rhombohedral HoSbTe₃ in R3m
functional: r²SCAN+rVV10
remark: 4f moments left out
net spin moment: 0.00 μB per atom